RPBE predicts that ZnO (space group P63mc) (wurtzite structure, in tension along [2-1-13], other stresses relaxed) (remark: not checked against measurements) has a critical engineering strain εc at peak tensile stress of 20 %. DFT-PBEsol gives GaN (space group F-43m) (tensile loading in the [110] direction, uniaxial stress state) (remark: not checked against measurements) a critical engineering strain εc at peak tensile stress of 25 %. DFT-PBEsol gives Mo3Al (space group Pm-3n) (Cr3Si-type structure, in tension along [111], other stresses relaxed) (remark: not checked against measurements) a critical engineering strain εc at peak tensile stress of 21.3 %. RPBE predicts that CdSe (space group F-43m) (tensile loading in the [111] direction, uniaxial stress state) (remark: not checked against measurements) has a critical engineering strain εc at peak tensile stress of 12.5 %. RPBE predicts that AlSb (space group F-43m) (tensile loading in the [110] direction, uniaxial stress state) (remark: not checked against measurements) has a critical engineering strain εc at peak tensile stress of 22.5 %.